Calculated properties

formula  system  functional  remark  average formation energy per adsorbed species at 1.0 per square nanometre, relative to NH3 and H2 in the gas phase [eV]  average formation energy per adsorbed species at 3.9 per square nanometre, relative to NH3 and H2 in the gas phase [eV]  average formation energy per adsorbed species at 5.9 per square nanometre, relative to NH3 and H2 in the gas phase [eV]  average formation energy per adsorbed species at 7.9 per square nanometre, relative to NH3 and H2 in the gas phase [eV]  average formation energy per adsorbed species at 9.9 per square nanometre, relative to NH3 and H2 in the gas phase [eV]  average formation energy per adsorbed species at 11.8 per square nanometre, relative to NH3 and H2 in the gas phase [eV]
(110) facet of RuAl, Al/Ru-terminated, with adsorbed NH  1.01 nm² surface supercell  RPBE//rev-vdW-DF2  not checked against measurements  -0.01  -0.01  0.04  0.10  0.18  0.25